Calculated properties

With r²SCAN+D4, we obtain for B$_{2}$H$_{5}$Cl [P2$_{1}$/m, #11] a lattice energy of 32.4 kJ mol⁻¹. With r²SCAN+D4, we obtain for BF$_{3}$ [P2$_{1}$2$_{1}$2$_{1}$, #19] a lattice energy of 33.1 kJ mol⁻¹. With r²SCAN+D4, we obtain for AsF$_{5}$ [Pmmn, #59] a lattice energy of 41.3 kJ mol⁻¹. With r²SCAN+D4, we obtain for As$_{2}$Te$_{6}$Cl$_{4}$ [C2, #5] a lattice energy of 188.7 kJ mol⁻¹. With r²SCAN+D3, we obtain for SiH$_{4}$ [P2$_{1}$3, #198] a lattice energy of 15.4 kJ mol⁻¹. With r²SCAN+D4, we obtain for PF5 [P63/mmc] a lattice energy of 39.7 kJ mol⁻¹. Calculations on PCl$_{3}$ [Pnma, #62] with r²SCAN+D4 yield a lattice energy of 43.1 kJ mol⁻¹. Calculations on TaI$_{4}$Br [C2/m, #12] with optB86b-vdW yield a lattice energy of 227.9 kJ mol⁻¹.